compound; space group; system; functional; remark; result
reaction 1/2 [Cu(Me-amd)]2(g) + 7/6 [AlCl3]2(g) + 7/2 H2(g) → CuAl2(s) + 1/3 AlH2(Me-amd)(g) + 2/3 CH3CHNCH3(g) + 2/3 HCN(g) + 7 HCl(g); -; Me-amd: N,N'-dimethylacetamidinate; CCSD(T) with measured sublimation enthalpies and rev-vdW-DF2's formation energy of the solid; -; heat of reaction at 298 K (ΔH) 8.98 eV
SiO2 on 4H-SiC(11-20); -; "O vacancy (charge 0; 3.9 Å into the amorphous SiO2 from the interface; nearest its centre are Si at 1.3 Å, Si at 1.4 Å and O at 2.2 Å) in a stack"; PBEsol on HSE06 geometries; "atoms' shifts narrowly missed their lab check; one small model of the interface"; "initial-state O 1s BE with the defect minus that without it, for one atom 2.6 Å from the defect center -0.01 eV; initial-state O 1s BE with the defect minus that without it, for one atom 2.8 Å from the defect center 0.05 eV; initial-state O 1s BE with the defect minus that without it, for one atom 3.4 Å from the defect center 0.03 eV; initial-state Si 2p BE with the defect minus that without it, for one atom 3.4 Å from the defect center 0.05 eV; initial-state Si 2p BE with the defect minus that without it, for one atom 3.8 Å from the defect center 0.18 eV; initial-state contribution to the defect-induced Si 2p binding-energy shift ΔE_B, averaged over 2 atoms at a distance of 3.9 Å from the defect center -0.03 eV"
niobium subnitride (Nb2N); P-31m, #162; C bound to the Nb vacancy, C adjacent to 5 Nb and 2 N; r2SCAN; "not checked against measurements; the lowest interstitial has a host atom off its site, which may take a high barrier to reach; in the undisturbed crystal it would dissolve less, bind to vacancies more strongly and perhaps move faster; a site further from the vacancy may bind it more"; "interstitial C–vacancy binding energy without zero-point correction (positive = attractive) -0.08 eV; interstitial C–vacancy binding energy including zero-point energy (positive = attractive) -0.07 eV"
gaseous S(O)H2; -; name: dihydridooxosulfur; binary-encounter-Bethe (BEB) theory on Hartree-Fock orbitals with an ωB97M-V threshold; this method missed its lab check; peak total electron-impact ionisation cross-section 5.35 Å²